| crystal | system | method | remark | isotropic ⁶⁷Zn hyperfine coupling [MHz] | principal ⁶⁷Zn hyperfine value (smallest in size) [MHz] | principal ⁶⁷Zn hyperfine value (middle in size) [MHz] | principal ⁶⁷Zn hyperfine value (largest in size) [MHz] |
|---|---|---|---|---|---|---|---|
| amorphous phase of In-Ga-Zn-O with 1:1:4 cation stoichiometry | Zn atom (neighbours O at 1.92, 2.02 and 2.14 Å; H at 1.60 Å; nearest metal Zn at 2.99 Å; 1.6 Å from the defect) at an O vacancy holding one H (charge 0; as H on metal; the missing O was bonded to 1 Ga and 2 Zn; nearest metals Zn at 1.7 Å, Ga at 1.8 Å, Zn at 2.1 Å, Zn at 3.1 Å and Zn at 3.2 Å) | HSE06 on r2SCAN geometries | not checked against measurements; a learned potential made the glass; it may ionize in a larger cell; the isotropic part lacks core polarization; this form is never the stable one in HSE06 | 41.1 | 37.3 | 38.7 | 47.3 |